Computed values

Compound & Space group & Case & Theory & Remark & Result & experiment \\
\hline
paramontroseite vanadium dioxide & - & (100) facet, film thickness 18.5 Å & r2SCAN meta-GGA & - & computed E$_{g}$ 0.00 eV & bulk VO2 (monoclinic): band gap 0.6 eV (semiconducting phase, approximate value) \\
Hf2In5 & P4/mbm & (100) surface, 10.2 Å film & HSE06 hybrid DFT & - & computed E$_{g}$ 0.00 eV & - \\
orthorhombic Sr$_{8}$ZnAg & Cmmm, No. 65 & - & r2SCAN+rVV10 & - & formation energy from the elements -0.06 eV per atom & - \\
tetragonal Ca$_{2}$MgGa$_{3}$Al$_{4}$ & P-4m2, No. 115 & - & HSE06 hybrid DFT & - & mean density of states in a window of roughly ±0.4 eV centred on E$_{F}$ 0.220 states/eV per atom & - \\
Cu4Ni & I4/m & - & HSE12s & - & mean density of states in a window of roughly ±0.4 eV centred on E$_{F}$ 0.275 states/eV per atom & - \\
Sr3MgPd3 & Cmcm & - & r2SCAN+SOC & - & mean density of states in a window of roughly ±0.4 eV centred on E$_{F}$ 0.423 states/eV per atom & - \\
orthorhombic Fe$_{2}$PdMn$_{3}$Ni$_{9}$ & Imm2, No. 44 & - & PET-OMat-S (machine-learned potential) & - & average volume per atom 11.7 Å³/atom & - \\
AlB2-type TaB2 & P6/mmm & (11-20) surface, 9.3 Å film & DFT-LDA & - & work function φ 5.08 eV & TaB2 (P6/mmm): work function 4.09 eV (298 K) \\
orthorhombic ScLiHfSe$_{4}$ & Imma, No. 74 & - & HSE06 hybrid DFT & - & formation energy from the elements -1.69 eV per atom & - \\
MnIr2Ni6 & P-1 & (010) surface, 8.5 Å film & r2SCAN meta-GGA & not the ground state & average nearest-neighbor distance 2.443 Å; height difference between the highest and lowest nuclei in the film 7.676 Å; minimum distance between any two atoms 2.397 Å & - \\
tetragonal Ba$_{2}$NbO$_{4}$ & I4/mmm, No. 139 & (001) facet, film thickness 13.2 Å & r2SCAN meta-GGA & - & computed E$_{g}$ 0.00 eV & - \\
ScGeO & P4/nmm & Se substituting for O, 1 in 8 & HSE06 hybrid DFT & - & ΔE$_{sub}$ 6.47 eV & - \\